Calculated properties

trigonal BaLaAu₂Zn₂ (P-3m1) was studied in r²SCAN, where its Ba 5d PDOS at EF (states/eV/Ba atom) equals 0.64, its La 5d PDOS at EF (states/eV/La atom) equals 0.93, its La 4f PDOS at EF (states/eV/La atom) equals 0.13, its Au 5d PDOS at EF (states/eV/Au atom) equals 0.044 and its Zn 3d PDOS at EF (states/eV/Zn atom) equals 0.005. tetragonal ScPd₄In₃ (I4/mmm) was studied in r²SCAN, where its Sc 3d PDOS at EF (states/eV/Sc atom) equals 0.58, its Pd 4d PDOS at EF (states/eV/Pd atom) equals 0.18, its In 5s PDOS at EF (states/eV/In atom) equals 0.060 and its In 5p PDOS at EF (states/eV/In atom) equals 0.30. monoclinic VMn₄Ga (C2/m) was studied in r²SCAN, where its V 3d PDOS at EF (states/eV/V atom) equals 0.38, its Mn 3d PDOS at EF (states/eV/Mn atom) equals 0.39, its Ga 4s PDOS at EF (states/eV/Ga atom) equals 0.047 and its Ga 4p PDOS at EF (states/eV/Ga atom) equals 0.24. tetragonal Ti₃Cu₂ (I4/mmm) was studied in r²SCAN, where its Ti 3d PDOS at EF (states/eV/Ti atom) equals 1.40 and its Cu 3d PDOS at EF (states/eV/Cu atom) equals 0.084. Within r²SCAN, Ba2AuZn2 (C2/m) is found to have a Ba 5d PDOS at EF (states/eV/Ba atom) of 1.02, an Au 5d PDOS at EF (states/eV/Au atom) of 0.046 and a Zn 3d PDOS at EF (states/eV/Zn atom) of 0.005. Within r²SCAN, tetragonal TaV₂Sn (P4/mmm) is found to have a Ta 5d PDOS at EF (states/eV/Ta atom) of 0.25, a V 3d PDOS at EF (states/eV/V atom) of 0.75, a Sn 5s PDOS at EF (states/eV/Sn atom) of 0.036 and a Sn 5p PDOS at EF (states/eV/Sn atom) of 0.11. Within r²SCAN, hexagonal SrMgPd (P-62m) is found to have a Sr 4d PDOS at EF (states/eV/Sr atom) of 0.43 and a Pd 4d PDOS at EF (states/eV/Pd atom) of 0.089. Within r²SCAN, tetragonal Ti₃Ni₁₂Sn (P4/mmm) is found to have a Ti 3d PDOS at EF (states/eV/Ti atom) of 0.080, a Ni 3d PDOS at EF (states/eV/Ni atom) of 0.082, a Sn 5s PDOS at EF (states/eV/Sn atom) of 0.014 and a Sn 5p PDOS at EF (states/eV/Sn atom) of 0.22. orthorhombic Ba₂TmCu₃O₇ was studied in r²SCAN, where its Ba 5d PDOS at EF (states/eV/Ba atom) equals 0.015, its Tm 5d PDOS at EF (states/eV/Tm atom) equals 0.009, its Cu 3d PDOS at EF (states/eV/Cu atom) equals 0.32 and its O 2p PDOS at EF (states/eV/O atom) equals 0.18. Within r²SCAN, rhombohedral La₄Zn₃ (R-3m) is found to have a La 5d PDOS at EF (states/eV/La atom) of 1.60, a La 4f PDOS at EF (states/eV/La atom) of 0.13 and a Zn 3d PDOS at EF (states/eV/Zn atom) of 0.023. CaGa (Pnma) was studied in r²SCAN, where its Ca 3d PDOS at EF (states/eV/Ca atom) equals 0.43, its Ga 4s PDOS at EF (states/eV/Ga atom) equals 0.027 and its Ga 4p PDOS at EF (states/eV/Ga atom) equals 0.65. trigonal Hg₄CdTe₅ (P3m1) was studied in r2SCAN+rVV10, where its Hg 5d PDOS at EF (states/eV/Hg atom) equals 0.001, its Cd 4d PDOS at EF (states/eV/Cd atom) equals 0.00, its Te 5s PDOS at EF (states/eV/Te atom) equals 0.00 and its Te 5p PDOS at EF (states/eV/Te atom) equals 0.007. Within r²SCAN, orthorhombic Ni₄PtGa₃ (Pmma) is found to have a Ni 3d PDOS at EF (states/eV/Ni atom) of 0.69, a Pt 5d PDOS at EF (states/eV/Pt atom) of 0.45, a Ga 4s PDOS at EF (states/eV/Ga atom) of 0.040 and a Ga 4p PDOS at EF (states/eV/Ga atom) of 0.25. Within r²SCAN, monoclinic Ni₂Rh₆Pd (C2/m) is found to have a Ni 3d PDOS at EF (states/eV/Ni atom) of 1.26, a Rh 4d PDOS at EF (states/eV/Rh atom) of 1.56 and a Pd 4d PDOS at EF (states/eV/Pd atom) of 0.75. tetragonal LaZrIr₂Al (I-4m2) was studied in r²SCAN, where its La 5d PDOS at EF (states/eV/La atom) equals 0.83, its La 4f PDOS at EF (states/eV/La atom) equals 0.093, its Zr 4d PDOS at EF (states/eV/Zr atom) equals 0.81, its Ir 5d PDOS at EF (states/eV/Ir atom) equals 0.38 and its Al 3p PDOS at EF (states/eV/Al atom) equals 0.62. Within r²SCAN, tetragonal Cu₂MnAlSe₄ (I-42m) is found to have a Cu 3d PDOS at EF (states/eV/Cu atom) of 0.58, a Mn 3d PDOS at EF (states/eV/Mn atom) of 0.21, an Al 3p PDOS at EF (states/eV/Al atom) of 0.035 and a Se 4p PDOS at EF (states/eV/Se atom) of 0.44. Within r²SCAN, monoclinic Nb₂VS₄ (C2/m) is found to have a Nb 4d PDOS at EF (states/eV/Nb atom) of 0.43, a V 3d PDOS at EF (states/eV/V atom) of 0.50 and a S 3p PDOS at EF (states/eV/S atom) of 0.073. Within r2SCAN+rVV10, monoclinic V₂WS₆ (C2/m) is found to have a V 3d PDOS at EF (states/eV/V atom) of 0.49, a W 5d PDOS at EF (states/eV/W atom) of 0.37 and a S 3p PDOS at EF (states/eV/S atom) of 0.11. Within r2SCAN+rVV10, cubic Y₆MgSe₈ (Fm-3m) is found to have an Y 4d PDOS at EF (states/eV/Y atom) of 0.48 and a Se 4p PDOS at EF (states/eV/Se atom) of 0.046. orthorhombic Ba₃Au₂Zn (Pnma) was studied in r²SCAN, where its Ba 5d PDOS at EF (states/eV/Ba atom) equals 0.88, its Au 5d PDOS at EF (states/eV/Au atom) equals 0.041 and its Zn 3d PDOS at EF (states/eV/Zn atom) equals 0.005. Within r2SCAN+rVV10, monoclinic Ba₂GaBiAs (P2₁/m) is found to have an As 4p PDOS at EF (states/eV/As atom) of 0.19. Within r²SCAN, monoclinic Ca₃In₃Al (C2/m) is found to have a Ca 3d PDOS at EF (states/eV/Ca atom) of 0.41, an In 5s PDOS at EF (states/eV/In atom) of 0.036, an In 5p PDOS at EF (states/eV/In atom) of 0.63 and an Al 3p PDOS at EF (states/eV/Al atom) of 0.26. tetragonal MnAu₄Zn₅ (P4/mmm) was studied in r²SCAN, where its Mn 3d PDOS at EF (states/eV/Mn atom) equals 0.48, its Au 5d PDOS at EF (states/eV/Au atom) equals 0.048 and its Zn 3d PDOS at EF (states/eV/Zn atom) equals 0.005. monoclinic YCu₂S₃ (C2/m) was studied in r²SCAN, where its Y 4d PDOS at EF (states/eV/Y atom) equals 0.13, its Cu 3d PDOS at EF (states/eV/Cu atom) equals 0.60 and its S 3p PDOS at EF (states/eV/S atom) equals 0.57.